BaCu2P2 (P4/nmm, no. 129) was studied in r2SCAN+D3(BJ), where its formation enthalpy equals -0.6 eV/atom.

Within HSE06 hybrid DFT, Ca2SnSiO6 (C2/m) is found to have a formation enthalpy of -2.5 eV/atom.

Mo3PtSe4Te4 (R3m, no. 160) was studied in DFT-LDA (remark: doubtful: it includes the strain energy of another functional's geometry), where its formation enthalpy equals -0.3 eV/atom.

Sc6AgTe2 (P-62m) was studied in r2SCAN+rVV10, where its formation enthalpy equals -0.7 eV/atom.

Within rSCAN, CsRbPbCd2Se4 (Cm, no. 8) (remark: doubtful: it includes the strain energy of another functional's geometry) is found to have a formation enthalpy of -1.0 eV/atom.

Within r2SCAN meta-GGA, Sn3Pb (I-42d, no. 122) is found to have a formation enthalpy of 0.1 eV/atom.

ZrAg2 (I4/mmm, no. 139) was studied in HSE06 hybrid DFT (remark: doubtful: it includes the strain energy of another functional's geometry), where its formation enthalpy equals 0.0 eV/atom.

FeRh2Pt (I-4m2, no. 119) was studied in vdW-DF-C09 (remark: doubtful: it includes the strain energy of another functional's geometry), where its formation enthalpy equals -0.1 eV/atom.

ordered In0.6Ga0.4Sb0.2As0.8 (Cm, no. 8) was studied in MACE-MPA-0+D3(BJ) (machine-learned potential), where its formation enthalpy equals -0.2 eV/atom.

Within r2SCAN+D3(BJ), ordered W0.5Mo0.5SSe (C2/m, no. 12) is found to have a formation enthalpy of -0.8 eV/atom.

Within DFT-LDA, TiPdGe (P6_3mc, no. 186) (remark: doubtful: it includes the strain energy of another functional's geometry) is found to have a formation enthalpy of -0.7 eV/atom.

NaAgIn2Te4 (I-42m) was studied in r2SCAN meta-GGA, where its formation enthalpy equals -0.5 eV/atom.

Y3NiAl3Ge2 (P-62m, no. 189) was studied in GGA-PBEsol, where its formation enthalpy equals -0.8 eV/atom.

Sn2Si4GeC (Pm, no. 6) was studied in N12, where its formation enthalpy equals 0.3 eV/atom.

SrRhZn (P4/nmm, no. 129) was studied in AM05 (remark: doubtful: it includes the strain energy of another functional's geometry), where its formation enthalpy equals -0.3 eV/atom.

Within HSE06 hybrid DFT, ordered Cd0.25Zn0.125Hg0.625S0.75Se0.25 (P1, no. 1) (remark: doubtful: it includes the strain energy of another functional's geometry) is found to have a formation enthalpy of -0.4 eV/atom.

AuBiAs (P2_13, no. 198) was studied in r2SCAN+rVV10, where its formation enthalpy equals 0.0 eV/atom.

Within PBEsol+D3(BJ), CaMg3O12 (C2, no. 5) (remark: doubtful: it includes the strain energy of another functional's geometry) is found to have a formation enthalpy of -1.4 eV/atom.

Within r2SCAN meta-GGA, IrCo8Ni3 (P3m1) is found to have a formation enthalpy of 0.0 eV/atom.

Within SevenNet-0 (machine-learned potential), Mn4CoCu3Zn8 (Fmmm, no. 69) (remark: doubtful: it relaxed to a cell whose proportions differ from the given one's by over 8%) is found to have a formation enthalpy of 0.0 eV/atom.

InGaAl4As6 (Cm, no. 8) was studied in r2SCAN+D3(BJ) (remark: doubtful: it includes the strain energy of another functional's geometry), where its formation enthalpy equals -0.5 eV/atom.

Within r2SCAN meta-GGA, NiZnGeO4 (Cmcm) (remark: not the ground state) is found to have a formation enthalpy of -1.6 eV/atom.

Within r2SCAN meta-GGA, LaAuAl3Ga3 (P4mm, no. 99) is found to have a formation enthalpy of -0.5 eV/atom.

ZnNbF6 (P312, no. 149) was studied in r2SCAN meta-GGA, where its formation enthalpy equals -2.9 eV/atom.